Computed values

## orthorhombic VFeB (Pmma)
DFT-PBE results
largest spin moment on one atom: 0.910 μB

## rhombohedral Ba₃Mn₂O₈ (R3̄m), +1.5% uniaxial deformation along [0001], cell otherwise fixed
DFT-PBEsol results
largest spin moment on one atom: 1.576 μB
energy relative to the unstrained cell: 1.325 meV/atom
uniaxial stress, positive in tension: 2.182 GPa